Si_C near the SiO2/4H-SiC heterointerface, model 3 with both polar faces, in 4H-SiC at a depth of 6.4 Å from its Si-face (0001) interface with SiO2 (no. 1), 4 Si in the site's first shell / HSE06 (remark: one site in one model; one charge is only metastable; this method missed its lab check) / optical charge-transition level from charge +2 to +1, relative to the 4H-SiC VBM 0.13 eV / Franck-Condon shift in the final state of the +2 → +1 charge transition 0.34 eV / mass-weighted displacement ΔQ between charge states +2 and +1 1.3 amu^½ Å